Simulation summary

Ba₆RhPt₂Ag (space group R3, rhombohedral) / r2SCAN / average atomic basin volume of barium from Bader analysis: 36.4 Å³ / average atomic basin volume of rhodium from Bader analysis: 43.2 Å³ / average atomic basin volume of platinum from Bader analysis: 44.4 Å³ / average atomic basin volume of silver from Bader analysis: 49.7 Å³
Sr2Ta5O9 (space group P4/mmm) / r2SCAN / average atomic basin volume of strontium from Bader analysis: 16.8 Å³ / average atomic basin volume of tantalum from Bader analysis: 11.8 Å³ / average atomic basin volume of oxygen from Bader analysis: 12.6 Å³
Sr₂Ru₂Rh₃B₄ (space group Fmmm, orthorhombic) / r2SCAN / average atomic basin volume of strontium from Bader analysis: 16.7 Å³ / average atomic basin volume of ruthenium from Bader analysis: 17.1 Å³ / average atomic basin volume of rhodium from Bader analysis: 17.7 Å³ / average atomic basin volume of boron from Bader analysis: 9.4 Å³
CaY2Al (space group Immm) / r2SCAN / average atomic basin volume of calcium from Bader analysis: 16.6 Å³ / average atomic basin volume of yttrium from Bader analysis: 30.0 Å³ / average atomic basin volume of aluminum from Bader analysis: 43.0 Å³
C₁₅H₁₈BrNO₄S (space group P2₁, monoclinic) / r2SCAN+rVV10 / average atomic basin volume of carbon from Bader analysis: 8.8 Å³ / average atomic basin volume of hydrogen from Bader analysis: 6.5 Å³ / average atomic basin volume of oxygen from Bader analysis: 16.4 Å³ / average atomic basin volume of nitrogen from Bader analysis: 10.1 Å³ / average atomic basin volume of sulfur from Bader analysis: 26.9 Å³ / average atomic basin volume of bromine from Bader analysis: 33.1 Å³
SrNiIn (space group Pnma) / r2SCAN / average atomic basin volume of strontium from Bader analysis: 19.6 Å³ / average atomic basin volume of nickel from Bader analysis: 22.8 Å³ / average atomic basin volume of indium from Bader analysis: 27.2 Å³
Zr6RuIr5 (space group P2/m) / r2SCAN / average atomic basin volume of zirconium from Bader analysis: 12.7 Å³ / average atomic basin volume of ruthenium from Bader analysis: 20.6 Å³ / average atomic basin volume of iridium from Bader analysis: 23.2 Å³
Ca₂MnPt₃ (space group R3̄m, rhombohedral) / r2SCAN / average atomic basin volume of calcium from Bader analysis: 13.0 Å³ / average atomic basin volume of manganese from Bader analysis: 13.2 Å³ / average atomic basin volume of platinum from Bader analysis: 24.4 Å³
Hf₄AuAlN₂ (space group P6̄m2, hexagonal) / r2SCAN / average atomic basin volume of hafnium from Bader analysis: 13.8 Å³ / average atomic basin volume of gold from Bader analysis: 24.9 Å³ / average atomic basin volume of aluminum from Bader analysis: 22.2 Å³ / average atomic basin volume of nitrogen from Bader analysis: 11.9 Å³
YScV₂O₈ (space group I4̄m2, tetragonal) / r2SCAN / average atomic basin volume of yttrium from Bader analysis: 11.6 Å³ / average atomic basin volume of scandium from Bader analysis: 8.7 Å³ / average atomic basin volume of vanadium from Bader analysis: 7.4 Å³ / average atomic basin volume of oxygen from Bader analysis: 14.4 Å³
La₁₂Co₅Ga (space group C2/m, monoclinic) / r2SCAN / average atomic basin volume of lanthanum from Bader analysis: 28.5 Å³ / average atomic basin volume of cobalt from Bader analysis: 23.2 Å³ / average atomic basin volume of gallium from Bader analysis: 38.6 Å³
Cu2InIrO6 (space group C2/c) / r2SCAN+U / average atomic basin volume of copper from Bader analysis: 11.3 Å³ / average atomic basin volume of indium from Bader analysis: 11.9 Å³ / average atomic basin volume of iridium from Bader analysis: 11.1 Å³ / average atomic basin volume of oxygen from Bader analysis: 12.1 Å³
Y2Ti4Co3N3 (space group C2/c) / r2SCAN / average atomic basin volume of yttrium from Bader analysis: 13.9 Å³ / average atomic basin volume of titanium from Bader analysis: 9.6 Å³ / average atomic basin volume of cobalt from Bader analysis: 18.7 Å³ / average atomic basin volume of nitrogen from Bader analysis: 12.2 Å³
RbKGeSe₂S (space group C2/m, monoclinic) / r2SCAN+rVV10 / average atomic basin volume of rubidium from Bader analysis: 29.3 Å³ / average atomic basin volume of potassium from Bader analysis: 22.1 Å³ / average atomic basin volume of germanium from Bader analysis: 15.1 Å³ / average atomic basin volume of selenium from Bader analysis: 40.0 Å³ / average atomic basin volume of sulfur from Bader analysis: 38.1 Å³
ordered K₁.₅Li₀.₅NpTe₃ (space group C2/m, monoclinic) / r2SCAN+rVV10 / average atomic basin volume of potassium from Bader analysis: 22.4 Å³ / average atomic basin volume of lithium from Bader analysis: 4.6 Å³ / average atomic basin volume of neptunium from Bader analysis: 22.4 Å³ / average atomic basin volume of tellurium from Bader analysis: 50.7 Å³
KCaNpBr₆ (space group P3̄1c, trigonal) / r2SCAN+U / average atomic basin volume of potassium from Bader analysis: 23.4 Å³ / average atomic basin volume of calcium from Bader analysis: 13.8 Å³ / average atomic basin volume of neptunium from Bader analysis: 22.4 Å³ / average atomic basin volume of bromine from Bader analysis: 45.2 Å³